When a Hf vacancy defect (VHf) in orthorhombic-I HfO2 is calculated with r2SCAN with HSE06 band edges, the emission FWHM at room temperature for electron capture in charge state -3 is 0.74 eV.